Calculated properties

Calculations on CuAlCOCl4 in P-1 (-1% uniaxial strain along [100]) with r2SCAN+D3(BJ) (remark: without LO-TO splitting) yield an ω<sub>max</sub>(Γ) of 2167 cm-1.
With PET-MAD-S 1.6 (machine-learned potential), we obtain for BaThF<sub>6</sub> in Fm-3m (remark: without LO-TO splitting) an ω<sub>max</sub>(Γ) of 573 cm-1.
With r²SCAN, we obtain for ScPtLi<sub>2</sub> in P4/mmm (under 10 GPa) (remark: without LO-TO splitting) an ω<sub>max</sub>(Γ) of 484 cm-1.
Calculations on VPt in P4/mmm (-1% biaxial strain in the (001) plane) with WC (remark: without LO-TO splitting) yield an ω<sub>max</sub>(Γ) of 227 cm-1.
Calculations on ZrFe2Ga in Fm-3m with r²SCAN (remark: without LO-TO splitting) yield an ω<sub>max</sub>(Γ) of 245 cm-1.
Calculations on LuScTa<sub>2</sub>O<sub>8</sub> in C2 with PBEsol (remark: without LO-TO splitting) yield an ω<sub>max</sub>(Γ) of 806 cm-1.
Calculations on RbLiTeBr<sub>6</sub> in P312 with PET-MAD-S 1.6 (machine-learned potential) (remark: without LO-TO splitting) yield an ω<sub>max</sub>(Γ) of 256 cm-1.
With r²SCAN, we obtain for Pb4SeTe3 in Cmmm (remark: without LO-TO splitting) an ω<sub>max</sub>(Γ) of 115 cm-1.
With PBEsol, we obtain for GdAlO<sub>3</sub> in R-3c (remark: without LO-TO splitting) an ω<sub>max</sub>(Γ) of 756 cm-1.
With PBEsol, we obtain for Pd<sub>6</sub>Ge<sub>2</sub>Si in P-6 (remark: without LO-TO splitting) an ω<sub>max</sub>(Γ) of 326 cm-1.
With PBEsol, we obtain for HfW<sub>2</sub>C<sub>3</sub> in P-3m1 (remark: without LO-TO splitting) an ω<sub>max</sub>(Γ) of 669 cm-1.
Calculations on Ca<sub>3</sub>Sc<sub>2</sub>O<sub>7</sub> in I4/mmm with r²SCAN (remark: without LO-TO splitting) yield an ω<sub>max</sub>(Γ) of 631 cm-1.
Calculations on MoRh<sub>2</sub> in Immm with r²SCAN (remark: without LO-TO splitting) yield an ω<sub>max</sub>(Γ) of 212 cm-1.
With r²SCAN, we obtain for K<sub>2</sub>O in Pnma (remark: without LO-TO splitting) an ω<sub>max</sub>(Γ) of 331 cm-1.
Calculations on Cs2Al2P2S in C2/m (-2% biaxial strain in the (001) plane) with HSE06 (remark: without LO-TO splitting) yield an ω<sub>max</sub>(Γ) of 461 cm-1.
Calculations on Ca<sub>2</sub>Ni<sub>3</sub> in P-3m1 (lattice fixed to that of Sr<sub>2</sub>Ni<sub>3</sub>) with PBEsol (remark: without LO-TO splitting) yield an ω<sub>max</sub>(Γ) of 267 cm-1.
With HSE06, we obtain for Rb2ZrCl2I4 in C2/m (+1% biaxial strain in the (001) plane) (remark: without LO-TO splitting) an ω<sub>max</sub>(Γ) of 306 cm-1.
With HSE06+D3, we obtain for Zr<sub>3</sub>S<sub>2</sub>Se<sub>4</sub> in R3 (-1% strain applied along the [0001] axis) (remark: without LO-TO splitting) an ω<sub>max</sub>(Γ) of 313 cm-1.
Calculations on Y<sub>3</sub>Lu<sub>5</sub>O<sub>4</sub> in C2 with PBEsol (remark: without LO-TO splitting) yield an ω<sub>max</sub>(Γ) of 390 cm-1.
Calculations on Sc<sub>2</sub>AuAg in P4/mmm with PBEsol (remark: without LO-TO splitting) yield an ω<sub>max</sub>(Γ) of 235 cm-1.
With MACE-MPA-0 (machine-learned potential), we obtain for Sn<sub>6</sub>STe<sub>5</sub> in P-3m1 (remark: without LO-TO splitting) an ω<sub>max</sub>(Γ) of 178 cm-1.
Calculations on NaAgHgGeSSe<sub>3</sub> in P1 (biaxially strained by +2% in the (010) plane, cell otherwise fixed) with HSE06 (remark: without LO-TO splitting) yield an ω<sub>max</sub>(Γ) of 354 cm-1.
With PBEsol, we obtain for SrSnF<sub>6</sub> in Fm-3m (remark: without LO-TO splitting) an ω<sub>max</sub>(Γ) of 597 cm-1.
With PET-OMAD-S (machine-learned potential), we obtain for Rb<sub>2</sub>Ag<sub>2</sub>SeTe in P-6m2 (remark: without LO-TO splitting) an ω<sub>max</sub>(Γ) of 168 cm-1.
With PET-OMat-S (machine-learned potential), we obtain for spinel Ni<sub>2</sub>GeO<sub>4</sub> (remark: without LO-TO splitting) an ω<sub>max</sub>(Γ) of 703 cm-1.
Calculations on GaGeBi in R-3m with MACE-MPA-0 (machine-learned potential) (remark: without LO-TO splitting) yield an ω<sub>max</sub>(Γ) of 214 cm-1.
With PET-MAD-S 1.6 (machine-learned potential), we obtain for Hg<sub>3</sub>SSe<sub>2</sub> in P3m1 (remark: without LO-TO splitting) an ω<sub>max</sub>(Γ) of 260 cm-1.
Calculations on SrPdP in I41md (-0.5% uniaxial strain along [100]) with PBEsol (remark: without LO-TO splitting) yield an ω<sub>max</sub>(Γ) of 314 cm-1.
Calculations on Mn<sub>3</sub>Co in Pmmm with SevenNet-0 (machine-learned potential) (remark: without LO-TO splitting) yield an ω<sub>max</sub>(Γ) of 266 cm-1.
Calculations on Ni<sub>3</sub>In<sub>2</sub>Sb in P6/mmm with PBEsol (remark: without LO-TO splitting) yield an ω<sub>max</sub>(Γ) of 256 cm-1.
With PBEsol, we obtain for Cs<sub>2</sub>GeF<sub>2</sub>Cl<sub>4</sub> in I4/mmm (biaxially strained by +3% in the (001) plane, cell otherwise fixed) (remark: without LO-TO splitting) an ω<sub>max</sub>(Γ) of 582 cm-1.
With r2SCAN+D3(BJ), we obtain for SrHfP2O8 in P-3m1 (remark: without LO-TO splitting) an ω<sub>max</sub>(Γ) of 1222 cm-1.